Computed values

compound & system & theory & remark & result \\
\hline
gas-phase ion-pair formation e⁻ + MoO2Me → Mo(O)Me⁺ + O⁻ + e⁻ & - & B2GP-PLYP-D3(BJ)//ωB97X-D3(BJ) & not checked against measurements & thermochemical threshold Eth(0 K) 12.84 eV \\
H-covered Si(001)-2×1, strained by +3.0% in its plane & reaction Si3H8(g) + H* → SiH3* + Si2H6(g) (exchange with a surface group; the molecule's Si atom gives one of its own H atoms to the leaving group, and takes the surface's) at a surface Si atom, 2.51 nm² cell & ωB97M-V//r2SCAN+rVV10 with a CCSD(T) cluster correction & not checked against measurements & Ea (relative to the adsorbed state) 2.02 eV; ΔETS with reactants at infinite separation as reference 1.42 eV; reverse activation barrier measured from the adsorbed final state 2.03 eV; overall activation energy, largest rise from any state to a later one, with desorption included 2.02 eV \\
single Ti atom on freestanding monolayer 1H-MoS2 with an O_S substitutional defect in the upper face & - & rev-vdW-DF2 on r2SCAN+rVV10 geometries & not checked against measurements; assumes that the spin changes freely & Eb(top→bottom) through the sheet, referenced to the landing site 2.67 eV; through-layer migration barrier for an atom landing on the lower face, relative to its landing site 1.62 eV \\
4H-SiC & Ir interstitial defect (Ir(i)), total magnetic moment 0 μB for q = +3 and 1 μB for q = +2 & HSE06 + one-dimensional multiphonon theory & one charge is never the lowest (negative U); the carrier changes its orbital on the way; from an extrapolated curve; other routes probably dominate; depends on where the coupling is taken; such values missed their lab check badly, and real capture can be far faster & σn(T = 300 K) for direct multiphonon capture of an electron at a defect of charge +3 5.3e-21 cm²; σn(T = 150 K) for direct multiphonon capture of an electron at a defect of charge +3 4.3e-21 cm²; σn(T = 450 K) for direct multiphonon capture of an electron at a defect of charge +3 1.3e-20 cm²; electron capture coefficient Cn at 300 K by direct multiphonon capture, initial charge state +3 1e-13 cm³/s; local Arrhenius activation energy of the electron-capture cross-section σn at about 300 K, trap charge +3 before capture 0.04 eV \\
gaseous SiCl3(OSiMe3) & name: trichloro(trimethylsiloxy)silane & binary-encounter-Bethe (BEB) theory on Hartree-Fock orbitals with an ωB97M-V threshold & not checked against measurements & Maxwellian-averaged ionization rate coefficient at an electron temperature of 2 eV 3.1e-16 m³/s; Maxwellian-averaged ionization rate coefficient at an electron temperature of 3 eV 3.2e-15 m³/s; Maxwellian-averaged ionization rate coefficient at an electron temperature of 5 eV 2.5e-14 m³/s; Maxwellian-averaged ionization rate coefficient at an electron temperature of 10 eV 1.5e-13 m³/s \\
a-Al2O3 slab with 7.2 surface OH per nm² & reaction O-H* + Hf(NMe2)4 → O-Hf(NMe2)3* + HNMe2 (Hf(NMe2)4 = tetrakis(dimethylamido)hafnium) at a full inhibitor layer of (dimethylamino)trimethylsilane (bound by SiMe3(NMe2) + H* → SiC3H9* + C2H7N; 2.7 per nm²), supercell area 1.11 nm², p_gas = 10 Pa & transition-state theory on HSE06-D3(BJ)//r2SCAN+rVV10 & not checked against measurements; one patch of a glass that a learned potential made; the slab has a lower form; with estimated vibrations & log10 of net reaction events per site per second at 150 °C, disregarding competing reactions -21.4; log10 of net reaction events per site per second at 250 °C, disregarding competing reactions -18.4; log10 of net reaction events per site per second at 350 °C, disregarding competing reactions -16.3 \\
a-SiO2 slab with 4.1 surface OH per nm² & tricarbonyl(2,3-dimethylbutadiene)ruthenium adsorbed on a full inhibitor layer of trimethoxy(propyl)silane (bound by Si(nPr)(OMe)3 + H* → SiC5H13O2* + CH4O; 2.8 per nm²), less one molecule per cell,, simulation cell cross-section 1.45 nm² & optB88-vdW//r2SCAN+rVV10 & not checked against measurements; one patch of a glass that a learned potential made; the slab has a lower form & molecular adsorption energy (negative if bound) -1.18 eV \\
the gas-phase dissociative ionization e⁻ + Ir(iPr-amd)(CO)2 → Ir(CO)2⁺ + iPr-amd + 2 e⁻ & iPr-amd: N,N'-diisopropylacetamidinato & PBE0-D3(BJ)//ωB97X-D3(BJ) & not checked against measurements; a ground state's spin is unsure & thermochemical threshold Eth(0 K) 12.96 eV \\
bare Mo(110) & O atom (in C8H10O2Ru; bonded to C, and to Mo of the surface) of reacted tricarbonyl(2,3-dimethylbutadiene)ruthenium (split into C8H10O2Ru (on Mo) and CO (on Mo)), coverage 0.89 per nm² & PBEsol ΔSCF on r2SCAN+rVV10 geometries & not checked against measurements; other products may be lower & work-function-corrected O 1s binding-energy shift (φ of the adsorbate-free surface added) relative to C-bound O in the free Ru(dmbd)(CO)3 molecule -3.53 eV \\
A-type La2O3 & oxygen divacancy (V(O)–V(O)), charge -3, spin 3/2, on the O site with 4 La at a mean 2.39 Å and the O site with 4 La at a mean 2.39 Å, about C2h symmetry, nucleus: O with 4 La at 2.34 to 2.44 Å, 4.65 Å from the atom with the most spin, mean of 4 alike & DD-PBE0 on HSE06 geometries & the ground state is unsure; the sign means little, as η is near 1 & CQ(¹⁷O) -0.55 MHz \\
the reaction AlH(CH3)2Cl* + RuCl3* → Ru(CH3)Cl3* + AlH(CH3)Cl* on Al-terminated RuAl(100) & - & r2SCAN+rVV10//rev-vdW-DF2 & this method puts whole depositions too far uphill; a bond is so stretched that an adsorbate may be little more than its pieces & reaction energy relative to isolated adsorbed species, without coadsorbate interactions -0.44 eV \\
Ag dopant at the fcc-Cu Σ17[001](410) STGB & one Cu atom replaced by solute per 0.79 nm² of GB, 1.1 Å from the boundary plane & r2SCAN & this method missed its lab check & segregation energy relative to a substitutional site in bulk Cu (negative = favorable segregation) -0.14 eV \\
reaction AlI2* + NiCl2* → AlClI2* + NiCl* on the Al/Ni-terminated NiAl(110) surface & - & RPBE//rev-vdW-DF2 & further bonds break past the saddle & Ea relative to separately adsorbed reactants 0.53 eV \\
H-adsorbed β-Ga2O3(010) (rearranged, initially bare, 10.2 atoms/nm²) & reaction H(g) → H(surface), 1.37 nm^2 surface supercell & r2SCAN+rVV10 & not checked against measurements; a rebuilt layer, which a real surface needn't reach & cumulative average reaction energy up to this coverage, starting from zero -2.92 eV \\
isolated neutral H–B atom pair & lowest state found, φ defined by V(r) = (Z_1Z_2e²/4πε_0r)φ(r) & scalar-relativistic r2SCAN & not checked against measurements & Coulomb screening factor for atoms 0.25 Å apart 0.391; Coulomb screening factor for atoms 0.3 Å apart 0.336; Coulomb screening factor for atoms 0.35 Å apart 0.285; Coulomb screening factor for atoms 0.4 Å apart 0.239; Coulomb screening factor for atoms 0.45 Å apart 0.196; Coulomb screening factor for atoms 0.5 Å apart 0.158 \\
SiHMe3 adsorbed on β-Si3N4(0001) with 6.0 F and 6.0 NH per nm² & non-dissociative adsorption, θ = 0.67 nm⁻² & r2SCAN+rVV10 & not checked against measurements & Ead (negative values indicate attraction to the surface) -0.56 eV \\